dielectric-dependent PBE0 predicts that amorphous Hf1O1.22N0.52 on monolayer WS2 (remark: a learned potential made the glass; this method failed its lab check) has a computed E_g,ins of 4.308 eV.